Relaxed structures from a DFT study of an In vacancy near the interface of pseudomorphic In0.5Ga0.5As on InP(001)

They can include metastable forms and reference structures, such as a clean host or a free molecule. Learned potentials proposed many of the starting structures, and made any amorphous part.

A periodic cell (As56Ga24In71P40, net moment 1 μB), relaxed in r2SCAN:
191
Lattice="11.8138 0 0 0 11.8138 0 0 0 35.5036" pbc="T T T"
As 4.385 1.603 0.747
As 10.291 1.621 0.731
As 1.539 4.382 0.741
As 7.448 4.37 0.75
As 4.377 7.513 0.743
As 10.291 7.511 0.74
As 1.534 10.276 0.749
As 7.442 10.281 0.731
In 5.912 0.026 2.187
In 11.812 0.038 2.178
Ga 2.954 2.984 2.216
Ga 8.864 2.979 2.222
In 0.001 5.939 2.188
In 5.906 5.937 2.184
Ga 2.954 8.888 2.223
Ga 8.862 8.892 2.21
As 1.606 1.485 3.669
As 7.515 1.481 3.673
As 4.307 4.471 3.671
As 10.217 4.471 3.673
As 1.606 7.391 3.676
As 7.514 7.392 3.667
As 4.309 10.378 3.673
As 10.213 10.382 3.666
In 0 2.97 5.127
In 5.906 2.97 5.125
In 5.907 8.876 5.126
In 11.81 8.882 5.123
Ga 2.953 0.018 5.152
Ga 8.86 0.016 5.154
Ga 2.953 5.923 5.155
Ga 8.86 5.925 5.151
As 4.32 1.489 6.611
As 10.228 1.488 6.612
As 1.59 4.44 6.612
As 7.497 4.441 6.61
As 4.32 7.396 6.612
As 10.227 7.397 6.609
As 1.589 10.349 6.61
As 7.497 10.347 6.611
In 5.904 0.004 8.089
In 11.811 0.004 8.091
Ga 2.951 2.958 8.073
Ga 8.857 2.958 8.072
In 5.903 5.91 8.089
In 11.809 5.912 8.089
Ga 2.95 8.865 8.072
Ga 8.857 8.864 8.072
As 1.596 1.483 9.552
As 7.503 1.482 9.553
As 4.31 4.421 9.552
As 10.217 4.421 9.552
As 1.594 7.39 9.552
As 7.502 7.389 9.551
As 4.31 10.329 9.551
As 10.216 10.327 9.552
In 5.9 2.944 11.031
In 11.808 2.945 11.031
Ga 2.948 5.899 11.012
Ga 8.854 5.898 11.011
In 5.9 8.851 11.029
In 11.806 8.851 11.032
Ga 2.949 11.806 11.012
Ga 8.856 11.804 11.014
As 4.315 1.447 12.494
As 10.224 1.444 12.493
As 1.585 4.432 12.494
As 7.492 4.432 12.491
As 4.315 7.354 12.492
As 10.219 7.353 12.494
As 1.586 10.339 12.49
As 7.492 10.335 12.493
Ga 2.946 2.933 13.934
Ga 8.853 2.932 13.929
Ga 2.945 8.84 13.93
Ga 8.848 8.834 13.937
In 5.899 5.885 13.994
In 11.804 5.886 13.994
In 5.9 11.791 13.993
In 11.809 11.791 13.996
As 1.599 1.483 15.437
As 7.505 1.483 15.429
As 4.3 4.372 15.434
As 10.205 4.369 15.429
As 1.595 7.392 15.43
As 7.498 7.383 15.444
As 4.298 10.278 15.429
As 10.208 10.273 15.431
In 5.899 2.919 16.937
In 11.802 2.924 16.939
Ga 2.941 5.878 16.862
Ga 8.849 5.861 16.872
In 5.884 8.825 16.943
In 11.8 8.821 16.942
Ga 2.951 11.781 16.868
Ga 8.856 11.781 16.857
As 7.444 10.4 18.346
As 4.363 1.341 18.367
As 10.264 1.339 18.359
As 1.536 4.496 18.36
As 7.448 4.471 18.377
As 4.337 7.248 18.372
As 10.268 7.226 18.364
As 1.532 10.403 18.357
In 2.943 2.916 19.922
In 2.903 8.81 19.938
In 8.841 8.807 19.9
In 8.845 2.874 19.953
In 11.79 5.833 19.987
In 5.889 5.857 19.959
In 0.005 11.79 19.97
In 5.911 11.766 19.967
P 1.467 1.471 21.441
P 4.429 4.359 21.43
P 7.367 7.353 21.404
P 4.415 10.279 21.401
P 10.331 10.272 21.391
P 7.388 1.395 21.483
P 10.351 4.305 21.458
P 1.404 7.36 21.459
In 5.907 2.898 22.927
In 8.844 5.832 22.858
In 2.923 5.856 22.88
In 5.865 8.801 22.883
In 11.773 8.878 22.95
In 8.929 11.73 22.949
In 2.96 11.783 22.885
In 11.796 2.844 23.013
P 4.46 1.405 24.397
P 1.429 4.442 24.398
P 7.405 4.362 24.383
P 4.41 7.318 24.361
P 10.169 7.423 24.435
P 7.44 10.153 24.441
P 1.488 10.32 24.365
P 10.395 1.29 24.521
P 8.106 8.092 25.075
In 2.947 2.931 25.838
In 5.896 5.845 25.832
In 2.931 8.807 25.816
In 8.879 2.866 25.853
In 11.798 5.958 25.915
In 5.96 11.769 25.922
In 11.811 11.522 26.11
P 7.457 7.471 27.13
P 1.472 1.473 27.308
P 4.411 4.421 27.325
P 10.334 4.412 27.297
P 4.384 10.337 27.294
P 7.501 1.36 27.383
P 1.347 7.541 27.358
In 11.547 9.413 28.479
In 2.897 5.986 28.744
In 8.959 6.005 28.734
In 5.941 8.943 28.727
In 2.968 0.06 28.807
In 5.971 2.944 28.764
In 0.023 2.964 28.785
In 9.091 11.596 28.795
P 10.396 7.601 30.097
P 1.478 4.479 30.235
P 7.42 4.518 30.17
P 4.456 7.429 30.173
P 1.439 10.389 30.195
P 4.454 1.54 30.255
P 10.343 1.513 30.25
P 7.387 10.353 30.264
In 11.801 6.037 31.608
In 5.912 0.045 31.711
In 0.03 0.061 31.713
In 2.959 3.014 31.733
In 8.87 3.026 31.697
In 5.914 5.949 31.667
In 2.942 8.906 31.658
In 8.869 8.868 31.718
P 10.357 4.546 33.139
P 1.49 1.515 33.206
P 7.398 1.515 33.174
P 4.453 4.504 33.182
P 1.483 7.415 33.155
P 7.38 7.388 33.185
P 4.416 10.39 33.168
P 10.347 10.397 33.175
In 5.915 2.993 34.639
In 11.81 3.03 34.617
In 0.007 8.904 34.627
In 5.901 8.899 34.624
In 2.958 0.035 34.699
In 8.873 0.042 34.681
In 8.865 5.941 34.691
In 2.953 5.955 34.678

A periodic cell (As56Ga24In71P40, net moment 1 μB), relaxed in r2SCAN:
191
Lattice="11.8138 0 0 0 11.8138 0 0 0 35.5036" pbc="T T T"
As 4.372 1.569 0.751
As 10.279 1.57 0.755
As 1.531 4.336 0.751
As 7.44 4.337 0.756
As 4.374 7.479 0.755
As 10.281 7.473 0.75
As 1.531 10.243 0.755
As 7.435 10.245 0.751
In -0.001 0 2.193
In 5.905 0.001 2.193
Ga 2.952 2.953 2.226
Ga 8.86 2.953 2.23
In 0 5.907 2.193
In 5.907 5.908 2.194
Ga 2.952 8.861 2.23
Ga 8.858 8.859 2.224
As 1.602 1.46 3.678
As 7.508 1.46 3.678
As 4.304 4.448 3.676
As 10.211 4.448 3.679
As 1.602 7.367 3.678
As 7.509 7.367 3.678
As 4.304 10.355 3.678
As 10.21 10.354 3.675
In 0 2.955 5.131
In 5.907 2.955 5.131
In -0.001 8.861 5.13
In 5.907 8.862 5.131
Ga 2.953 0.001 5.158
Ga 8.86 0 5.157
Ga 2.953 5.907 5.157
Ga 8.861 5.908 5.158
As 4.319 1.479 6.613
As 10.226 1.478 6.612
As 1.589 4.431 6.613
As 7.496 4.431 6.613
As 4.319 7.386 6.612
As 10.226 7.386 6.613
As 1.588 10.338 6.612
As 7.496 10.338 6.613
In 0.001 0.002 8.09
In 5.908 0.002 8.09
Ga 2.954 2.955 8.072
Ga 8.861 2.955 8.073
In 0.001 5.909 8.09
In 5.908 5.909 8.091
Ga 2.954 8.862 8.073
Ga 8.861 8.863 8.073
As 1.598 1.487 9.548
As 7.504 1.487 9.549
As 4.312 4.425 9.548
As 10.219 4.425 9.549
As 1.597 7.394 9.549
As 7.505 7.394 9.549
As 4.312 10.332 9.549
As 10.218 10.331 9.549
Ga 2.955 0.003 11.008
Ga 8.862 0.002 11.009
In 0.002 2.956 11.027
In 5.908 2.956 11.027
Ga 2.955 5.909 11.008
Ga 8.862 5.91 11.008
In 0.001 8.863 11.028
In 5.909 8.864 11.028
As 4.32 1.464 12.485
As 10.228 1.463 12.484
As 1.591 4.45 12.485
As 7.497 4.45 12.484
As 4.321 7.37 12.484
As 10.227 7.371 12.487
As 1.59 10.357 12.484
As 7.499 10.356 12.488
Ga 2.956 2.957 13.925
Ga 8.862 2.957 13.921
Ga 2.956 8.864 13.922
Ga 8.863 8.864 13.929
In 0.001 0.002 13.987
In 5.909 0.003 13.988
In 0.003 5.91 13.988
In 5.91 5.911 13.987
As 1.604 1.512 15.421
As 7.512 1.515 15.418
As 4.308 4.401 15.421
As 10.213 4.4 15.418
As 1.605 7.422 15.419
As 7.509 7.419 15.424
As 4.307 10.306 15.419
As 10.217 10.309 15.426
Ga 2.955 0 16.853
Ga 8.861 0.008 16.857
In 5.913 2.959 16.928
In 11.812 2.954 16.927
Ga 2.956 5.913 16.854
Ga 8.864 5.908 16.855
In 0.007 8.863 16.933
In 5.906 8.864 16.932
As 4.369 1.378 18.34
As 1.542 4.535 18.339
As 7.454 4.533 18.35
As 10.273 7.287 18.342
As 7.453 10.441 18.342
As 10.273 1.384 18.351
As 4.363 7.287 18.351
As 1.551 10.441 18.352
In 2.954 2.956 19.901
In 8.863 2.96 19.929
In 2.958 8.864 19.93
In 8.866 8.867 19.916
In 5.911 0.001 19.959
In -0.001 5.911 19.958
In 5.916 5.917 19.963
In 11.81 11.811 19.963
P 1.473 1.504 21.398
P 7.384 1.485 21.414
P 4.438 4.409 21.396
P 10.342 4.431 21.421
P 1.452 7.416 21.414
P 7.383 7.414 21.409
P 4.462 10.313 21.421
P 10.346 10.316 21.412
In 5.912 2.951 22.897
In 11.811 2.956 22.904
In 2.95 5.914 22.855
In 8.897 5.979 22.917
In 2.954 11.81 22.862
In 8.831 11.761 22.916
In 11.756 8.831 22.958
In 5.981 8.898 22.959
P 4.436 1.461 24.346
P 10.33 1.467 24.341
P 7.401 4.441 24.33
P 1.475 4.451 24.346
P 4.428 7.39 24.329
P 1.477 10.344 24.34
P 10.233 7.488 24.469
P 7.505 10.253 24.469
In 2.942 2.943 25.82
In 8.862 2.953 25.817
In 5.892 5.893 25.783
In 11.774 5.961 25.794
In 2.951 8.863 25.816
In 5.961 11.776 25.794
In 11.77 11.771 25.829
P 10.254 10.258 27.189
P 1.459 1.46 27.281
P 7.378 1.48 27.288
P 4.424 4.425 27.29
P 10.356 4.428 27.28
P 1.476 7.381 27.287
P 4.43 10.355 27.279
P 7.312 7.311 27.352
In 11.768 8.873 28.699
In 8.871 11.772 28.702
In 2.945 0.001 28.76
In 0.002 2.945 28.759
In 5.906 2.95 28.761
In 2.948 5.908 28.761
In 8.899 5.899 28.766
In 5.901 8.9 28.763
P 4.419 1.485 30.239
P 10.325 1.463 30.214
P 1.482 4.418 30.239
P 7.387 4.426 30.234
P 4.428 7.391 30.232
P 10.342 7.4 30.238
P 1.458 10.323 30.213
P 7.396 10.341 30.239
In 5.907 0.002 31.693
In 8.861 2.939 31.718
In 2.951 2.952 31.739
In 0.001 5.908 31.692
In 5.908 5.91 31.694
In 2.939 8.862 31.716
In 8.858 8.859 31.73
In 11.808 11.809 31.683
P 1.465 1.449 33.191
P 7.376 1.455 33.193
P 10.341 4.445 33.183
P 4.437 4.455 33.194
P 1.472 7.36 33.193
P 7.377 7.361 33.195
P 4.426 10.359 33.183
P 10.341 10.36 33.192
In 5.907 2.955 34.648
In 11.81 2.951 34.645
In 5.9 8.861 34.642
In 11.812 8.861 34.645
In 8.861 -0.001 34.698
In 2.954 5.908 34.701
In 8.86 5.901 34.694
In 2.95 11.811 34.697

A periodic cell (As56Ga24In71P40, charge +1), relaxed in r2SCAN:
191
Lattice="11.8138 0 0 0 11.8138 0 0 0 35.5036" pbc="T T T"
As 4.357 1.607 0.727
As 10.263 1.608 0.744
As 1.517 4.376 0.729
As 7.422 4.376 0.745
As 4.355 7.513 0.744
As 10.265 7.517 0.728
As 1.512 10.281 0.745
As 7.416 10.29 0.725
In 5.886 0.036 2.183
In 11.793 0.033 2.191
Ga 2.937 2.985 2.212
Ga 8.843 2.985 2.224
In 5.89 5.942 2.191
In 11.798 5.941 2.179
Ga 2.935 8.891 2.224
Ga 8.84 8.895 2.208
As 1.595 1.484 3.667
As 7.498 1.481 3.671
As 4.295 4.467 3.667
As 10.205 4.472 3.667
As 1.591 7.387 3.67
As 7.502 7.394 3.667
As 4.296 10.377 3.669
As 10.198 10.374 3.667
In 5.897 2.971 5.128
In 11.805 2.971 5.127
In 5.899 8.879 5.128
In 11.802 8.878 5.127
Ga 2.945 0.017 5.153
Ga 8.85 0.014 5.154
Ga 2.945 5.921 5.153
Ga 8.854 5.925 5.152
As 4.319 1.483 6.611
As 10.226 1.482 6.61
As 1.589 4.434 6.612
As 7.497 4.437 6.61
As 4.32 7.389 6.61
As 10.226 7.39 6.612
As 1.588 10.342 6.61
As 7.496 10.342 6.614
In 0 0 8.092
In 5.907 0.002 8.091
Ga 2.955 2.952 8.075
Ga 8.861 2.952 8.073
In 0.001 5.908 8.09
In 5.908 5.908 8.091
Ga 2.955 8.859 8.073
Ga 8.862 8.859 8.075
As 1.607 1.473 9.555
As 7.513 1.473 9.555
As 4.322 4.411 9.554
As 10.228 4.412 9.552
As 1.606 7.379 9.554
As 7.514 7.38 9.556
As 4.321 10.319 9.553
As 10.228 10.316 9.557
In 0.01 2.938 11.031
In 5.916 2.937 11.033
Ga 2.964 5.889 11.014
Ga 8.872 5.888 11.015
In 0.01 8.84 11.036
In 5.918 8.847 11.032
Ga 2.965 11.796 11.014
Ga 8.87 11.795 11.016
As 4.338 1.433 12.5
As 10.245 1.435 12.494
As 1.609 4.416 12.499
As 7.517 4.417 12.498
As 4.338 7.343 12.493
As 10.247 7.334 12.504
As 1.609 10.324 12.497
As 7.515 10.324 12.503
Ga 2.971 2.918 13.938
Ga 8.88 2.918 13.934
Ga 2.976 8.828 13.933
Ga 8.884 8.825 13.938
In 0.02 5.864 14.005
In 5.927 5.878 13.989
In 0.019 11.782 13.991
In 5.925 11.782 14.002
As 1.627 1.46 15.443
As 7.54 1.468 15.443
As 4.336 4.359 15.433
As 1.632 7.375 15.436
As 7.538 7.368 15.441
As 4.33 10.262 15.445
As 10.243 10.265 15.44
As 10.244 4.335 15.45
In 5.933 2.911 16.937
Ga 2.983 5.859 16.858
Ga 8.894 5.851 16.863
In 0.041 8.823 16.94
In 5.942 8.816 16.939
Ga 2.974 11.763 16.877
Ga 8.888 11.764 16.87
In 0.018 2.871 16.963
As 1.575 4.471 18.346
As 10.328 1.247 18.413
As 4.402 1.32 18.363
As 7.502 4.46 18.377
As 4.391 7.246 18.364
As 10.299 7.243 18.351
As 1.583 10.378 18.399
As 7.484 10.391 18.377
In 8.888 2.831 19.917
In 2.972 2.885 19.902
In 0.071 5.898 19.928
In 5.934 5.853 19.936
In 8.934 8.841 19.923
In 3.008 8.819 19.965
In 5.94 11.768 19.98
In 0.01 11.64 20.079
P 1.488 1.431 21.415
P 4.496 4.33 21.387
P 10.428 4.334 21.364
P 1.504 7.361 21.431
P 7.397 7.412 21.418
P 7.436 1.383 21.489
P 4.512 10.273 21.483
P 10.418 10.071 21.609
In 8.713 5.651 22.617
In 3.001 5.832 22.81
In 0.058 2.899 22.925
In 5.92 2.877 22.91
In 2.936 11.739 22.889
In 8.935 11.673 22.945
In 5.961 8.816 23.015
In 11.757 8.412 23.218
P 1.491 4.452 24.326
P 1.405 10.266 24.337
P 4.411 1.435 24.365
P 10.315 1.474 24.359
P 7.376 4.45 24.37
P 4.371 7.385 24.358
P 7.472 10.25 24.613
In 11.755 6.249 25.389
In 2.942 2.977 25.815
In 8.903 3.014 25.839
In 5.932 6.022 25.802
In 11.747 11.752 25.788
In 5.897 0.049 25.906
In 2.931 8.917 25.855
P 8.8 8.906 25.86
P 10.392 4.678 27.07
P 1.39 1.496 27.247
P 1.388 7.415 27.208
P 7.444 7.679 27.198
P 10.055 10.264 27.186
P 7.362 1.587 27.297
P 4.434 4.516 27.259
P 4.373 10.418 27.321
In 11.767 3.109 28.635
In 2.89 5.969 28.709
In 8.896 6.029 28.651
In 11.716 8.866 28.686
In 2.876 0.084 28.776
In 8.773 0.068 28.772
In 5.87 3.047 28.775
In 5.865 8.986 28.791
P 10.311 1.588 30.134
P 7.391 4.56 30.148
P 4.386 1.555 30.222
P 1.444 4.48 30.192
P 4.382 7.449 30.182
P 10.29 7.449 30.236
P 1.374 10.375 30.163
P 7.351 10.406 30.276
In 11.762 0.088 31.645
In 5.853 0.08 31.715
In 2.911 3.019 31.72
In 8.832 3.04 31.666
In 5.879 5.981 31.66
In 11.788 5.956 31.68
In 2.889 8.921 31.679
In 8.83 8.919 31.753
P 1.434 1.504 33.162
P 7.362 1.541 33.154
P 4.415 4.515 33.156
P 10.313 4.499 33.164
P 1.444 7.415 33.164
P 7.341 7.412 33.182
P 4.377 10.404 33.16
P 10.321 10.438 33.167
In 5.881 3.015 34.631
In 11.781 2.999 34.633
In 5.862 8.914 34.633
In 11.789 8.92 34.627
In 2.912 0.047 34.687
In 8.828 0.067 34.681
In 8.831 5.949 34.687
In 2.932 5.96 34.681

A periodic cell (As56Ga24In71P40, charge +1), relaxed in r2SCAN:
191
Lattice="11.8138 0 0 0 11.8138 0 0 0 35.5036" pbc="T T T"
As 4.411 1.598 0.744
As 10.314 1.615 0.737
As 1.56 4.376 0.743
As 7.472 4.37 0.739
As 4.405 7.511 0.741
As 10.315 7.506 0.741
As 1.575 10.279 0.737
As 7.467 10.279 0.74
In 0.028 0.03 2.181
In 5.931 0.021 2.197
Ga 2.975 2.977 2.22
Ga 8.883 2.98 2.225
In 0.021 5.932 2.197
In 5.928 5.93 2.188
Ga 2.978 8.885 2.226
Ga 8.884 8.887 2.22
As 1.623 1.483 3.671
As 7.531 1.483 3.672
As 4.324 4.468 3.669
As 10.231 4.468 3.675
As 1.623 7.391 3.673
As 7.53 7.39 3.667
As 4.325 10.375 3.675
As 10.236 10.38 3.664
In 0.012 2.966 5.132
In 5.918 2.966 5.13
In 0.011 8.876 5.129
In 5.92 8.871 5.131
Ga 2.966 0.015 5.157
Ga 8.876 0.015 5.154
Ga 2.966 5.921 5.156
Ga 8.872 5.923 5.156
As 4.329 1.489 6.612
As 10.236 1.488 6.613
As 1.599 4.442 6.611
As 7.505 4.441 6.61
As 4.328 7.394 6.613
As 10.235 7.397 6.61
As 1.598 10.349 6.611
As 7.507 10.349 6.608
In 0.001 0.001 8.094
In 5.909 0.001 8.092
Ga 2.955 2.958 8.075
Ga 8.861 2.957 8.075
In 0 5.909 8.092
In 5.907 5.907 8.093
Ga 2.954 8.864 8.075
Ga 8.862 8.864 8.073
As 1.595 1.485 9.552
As 7.502 1.484 9.553
As 4.309 4.422 9.553
As 10.216 4.422 9.553
As 1.594 7.392 9.553
As 7.502 7.392 9.55
As 4.309 10.33 9.553
As 10.216 10.329 9.553
In 5.896 2.943 11.031
In 11.804 2.943 11.032
Ga 2.944 5.899 11.013
Ga 8.85 5.899 11.012
In 5.896 8.849 11.03
In 11.801 8.851 11.033
Ga 2.943 11.807 11.013
Ga 8.851 11.804 11.014
As 10.215 1.447 12.495
As 4.305 1.451 12.495
As 1.577 4.434 12.493
As 7.483 4.435 12.492
As 4.307 7.356 12.494
As 10.209 7.356 12.495
As 1.575 10.343 12.493
As 7.484 10.338 12.493
Ga 2.933 2.935 13.934
Ga 8.84 2.934 13.927
Ga 2.932 8.842 13.928
Ga 8.835 8.836 13.936
In 5.886 5.885 13.994
In 11.792 5.886 13.99
In 5.887 11.791 13.989
In 11.792 11.792 13.999
As 1.581 1.488 15.438
As 7.486 1.487 15.428
As 4.282 4.378 15.438
As 10.189 4.374 15.43
As 1.579 7.394 15.429
As 7.481 7.388 15.446
As 4.282 10.282 15.43
As 10.184 10.278 15.438
In 5.878 2.92 16.933
In 11.783 2.929 16.937
Ga 2.919 5.881 16.864
Ga 8.83 5.865 16.867
In 5.863 8.828 16.94
In 11.782 8.823 16.934
Ga 2.929 11.784 16.863
Ga 8.825 11.785 16.86
As 4.336 1.345 18.367
As 10.24 1.343 18.356
As 1.51 4.503 18.369
As 7.425 4.476 18.374
As 10.246 7.234 18.363
As 4.309 7.259 18.376
As 1.509 10.406 18.356
As 7.401 10.412 18.36
In 2.914 2.915 19.919
In 8.816 2.874 19.939
In 5.862 5.861 19.946
In 2.872 8.817 19.94
In 8.817 8.818 19.885
In 11.765 5.847 19.987
In 5.85 11.765 19.985
In 11.79 11.789 19.959
P 1.434 1.465 21.443
P 10.32 4.309 21.45
P 4.399 4.367 21.424
P 7.335 7.369 21.389
P 4.337 10.295 21.448
P 10.308 10.275 21.393
P 7.354 1.396 21.477
P 1.37 7.379 21.476
In 8.81 5.843 22.824
In 5.868 2.896 22.907
In 2.898 5.865 22.866
In 5.839 8.813 22.867
In 8.894 11.733 22.928
In 2.857 11.779 22.948
In 11.775 2.856 22.989
In 11.736 8.892 22.969
P 7.357 4.39 24.348
P 4.375 7.342 24.349
P 4.426 1.401 24.39
P 1.415 4.436 24.387
P 10.141 7.41 24.429
P 7.426 10.149 24.434
P 10.344 1.321 24.501
P 1.337 10.358 24.5
P 8.086 8.084 25.064
In 2.917 2.916 25.823
In 8.85 2.925 25.798
In 5.857 5.856 25.807
In 2.924 8.849 25.799
In 11.764 5.936 25.882
In 5.936 11.761 25.884
In 11.612 11.609 26.228
P 7.447 7.446 27.115
P 7.45 1.425 27.309
P 1.454 1.455 27.321
P 4.402 4.402 27.304
P 10.334 4.397 27.293
P 1.421 7.455 27.309
P 4.397 10.332 27.294
In 8.944 5.981 28.707
In 5.981 8.943 28.704
In 11.794 9.109 28.665
In 9.096 11.804 28.679
In 2.992 0.06 28.791
In 0.06 2.993 28.789
In 5.956 2.964 28.765
In 2.962 5.959 28.766
P 10.38 7.529 30.14
P 7.521 10.377 30.143
P 4.479 1.524 30.248
P 10.395 1.521 30.246
P 1.52 4.478 30.248
P 7.433 4.505 30.171
P 4.506 7.436 30.171
P 1.514 10.392 30.243
In 0.046 0.045 31.732
In 6.001 0.035 31.654
In 2.994 2.996 31.746
In 8.885 3.018 31.701
In 5.944 5.945 31.678
In 0.034 6.005 31.651
In 3.015 8.887 31.699
In 8.896 8.896 31.724
P 10.38 4.524 33.142
P 4.502 10.399 33.142
P 1.516 1.502 33.202
P 7.429 1.503 33.166
P 4.48 4.499 33.181
P 1.518 7.413 33.165
P 7.414 7.398 33.17
P 10.373 10.392 33.188
In 0.024 3.013 34.631
In 5.941 2.984 34.641
In 0.038 8.897 34.645
In 5.939 8.893 34.637
In 3.01 0.027 34.684
In 8.896 0.04 34.698
In 2.983 5.944 34.693
In 8.892 5.942 34.69

A periodic cell (As56Ga24In71P40, charge +1), relaxed in r2SCAN:
191
Lattice="11.8138 0 0 0 11.8138 0 0 0 35.5036" pbc="T T T"
As 4.371 1.568 0.738
As 10.276 1.57 0.742
As 1.529 4.337 0.741
As 7.438 4.335 0.743
As 4.37 7.478 0.74
As 10.279 7.473 0.736
As 1.53 10.241 0.743
As 7.433 10.245 0.738
In 5.903 -0.001 2.181
In 11.811 0 2.18
Ga 2.949 2.95 2.216
Ga 8.857 2.951 2.219
In 5.901 5.905 2.178
In 11.809 5.907 2.181
Ga 2.949 8.858 2.219
Ga 8.855 8.857 2.21
As 1.599 1.458 3.672
As 7.506 1.458 3.672
As 4.302 4.447 3.669
As 10.209 4.449 3.671
As 1.599 7.365 3.672
As 7.506 7.365 3.668
As 4.303 10.355 3.67
As 10.208 10.354 3.666
In 5.904 2.955 5.123
In 11.812 2.955 5.123
In 5.906 8.861 5.122
In 11.81 8.862 5.122
Ga 2.951 -0.001 5.152
Ga 2.951 5.906 5.152
Ga 8.858 5.907 5.151
Ga 8.858 11.812 5.15
As 4.318 1.479 6.609
As 10.225 1.479 6.608
As 1.588 4.429 6.611
As 7.495 4.43 6.61
As 4.319 7.387 6.608
As 10.225 7.387 6.608
As 1.588 10.336 6.61
As 7.495 10.336 6.61
In -0.001 0.003 8.085
In 5.907 0.003 8.086
Ga 2.953 2.954 8.07
Ga 8.86 2.954 8.071
In 0 5.91 8.086
In 5.907 5.91 8.086
Ga 2.953 8.861 8.071
Ga 8.861 8.861 8.07
As 1.598 1.486 9.549
As 4.312 4.426 9.547
As 10.219 4.427 9.549
As 4.313 10.333 9.549
As 10.219 10.332 9.548
As 7.505 1.485 9.55
As 1.597 7.393 9.55
As 7.506 7.394 9.55
Ga 2.954 0.002 11.011
Ga 8.862 0 11.011
In 0.001 2.956 11.027
In 5.907 2.956 11.026
Ga 2.955 5.908 11.01
Ga 8.861 5.909 11.012
In 0 8.863 11.027
In 5.909 8.864 11.028
As 4.321 1.466 12.489
As 10.229 1.464 12.489
As 1.591 4.448 12.491
As 7.497 4.448 12.489
As 4.321 7.371 12.488
As 10.227 7.374 12.492
As 1.59 10.355 12.49
As 7.5 10.354 12.494
Ga 2.954 2.954 13.934
Ga 8.861 2.955 13.93
Ga 2.954 8.861 13.931
Ga 8.861 8.86 13.94
In 5.906 0.002 13.992
In 11.812 0 13.993
In 0.001 5.908 13.992
In 5.908 5.911 13.993
As 1.603 1.51 15.432
As 7.511 1.512 15.428
As 4.307 4.402 15.432
As 10.212 4.401 15.427
As 1.604 7.419 15.429
As 7.508 7.416 15.437
As 4.307 10.306 15.428
As 10.216 10.311 15.439
Ga 8.855 0.005 16.876
In 5.91 2.956 16.939
In 11.808 2.952 16.938
Ga 2.953 5.911 16.872
Ga 8.862 5.904 16.875
In 0.004 8.859 16.946
In 5.902 8.862 16.946
Ga 2.953 11.809 16.872
As 4.371 1.376 18.355
As 10.271 1.386 18.368
As 1.536 4.533 18.355
As 7.448 4.528 18.366
As 4.361 7.286 18.369
As 10.271 7.287 18.359
As 1.549 10.437 18.369
As 7.449 10.436 18.36
In 2.953 2.954 19.923
In 8.861 8.862 19.947
In 8.857 2.957 19.959
In 5.913 5.914 19.99
In 11.807 5.91 19.988
In 2.954 8.86 19.96
In 5.911 11.811 19.988
In 11.805 11.807 19.987
P 1.472 1.502 21.411
P 7.381 1.483 21.441
P 4.435 4.408 21.413
P 10.335 4.434 21.445
P 1.448 7.412 21.441
P 7.379 7.411 21.434
P 4.463 10.308 21.444
P 10.343 10.315 21.432
In 5.912 2.96 22.932
In 11.807 2.953 22.927
In 2.959 5.917 22.893
In 2.951 11.807 22.887
In 8.878 5.967 22.965
In 11.753 8.838 22.998
In 5.969 8.883 23.005
In 8.834 11.759 22.958
P 4.434 1.46 24.356
P 10.342 1.462 24.361
P 1.473 4.448 24.356
P 7.377 4.451 24.371
P 4.441 7.366 24.37
P 1.473 10.354 24.361
P 10.225 7.487 24.495
P 7.506 10.239 24.494
In 2.955 2.956 25.839
In 8.861 2.954 25.826
In 11.768 5.951 25.819
In 2.954 8.861 25.825
In 5.952 11.767 25.814
In 5.969 5.968 25.921
In 11.766 11.767 25.892
P 7.551 7.545 27.083
P 10.208 10.209 27.103
P 1.476 1.475 27.289
P 7.383 1.472 27.291
P 4.434 4.433 27.289
P 10.334 4.438 27.294
P 1.471 7.385 27.292
P 4.442 10.332 27.291
In 8.799 5.984 28.668
In 5.989 8.801 28.664
In 11.735 8.897 28.671
In 8.897 11.737 28.672
In 5.908 2.954 28.764
In 11.807 2.952 28.761
In 2.955 5.909 28.766
In 2.953 11.805 28.762
P 4.424 1.481 30.233
P 10.322 1.457 30.199
P 1.479 4.422 30.234
P 7.398 4.445 30.203
P 4.45 7.401 30.2
P 10.319 7.396 30.195
P 1.454 10.32 30.199
P 7.395 10.317 30.195
In 8.856 2.949 31.687
In 2.95 2.95 31.728
In 5.908 5.908 31.669
In 11.796 5.918 31.661
In 2.95 8.855 31.685
In 8.859 8.859 31.701
In 5.918 11.796 31.662
In 11.807 11.807 31.67
P 1.464 1.448 33.181
P 7.378 1.452 33.167
P 10.339 4.448 33.165
P 4.438 4.456 33.179
P 1.469 7.362 33.166
P 7.377 7.362 33.177
P 4.43 10.357 33.164
P 10.339 10.357 33.178
In 5.906 2.948 34.627
In 11.805 2.954 34.628
In -0.001 8.859 34.624
In 5.899 8.857 34.623
In 8.858 -0.001 34.677
In 2.947 5.907 34.678
In 8.855 5.9 34.674
In 2.951 11.805 34.679
